First-principles data

Formula & Symmetry & System & Functional & Remark & Result \\
\hline
Sr$_3$B$_6$O$_{11}$F$_2$ & No. 4 & Li substitutional on Sr, Wyck. 2a, frac. coords. 0.02 0 0.24 & r2SCAN with HSE06 band edges & further charges may be stable & unpaired electrons (charge 0) 1; unpaired electrons (charge -1) 0.00 \\
Ag$_2$GeSe$_2$S(1 0 0) & No. 36 & top layer Se, then Ag & r2SCAN+rVV10 & - & outer atoms move out from slab middle (Se) 0.07 Å \\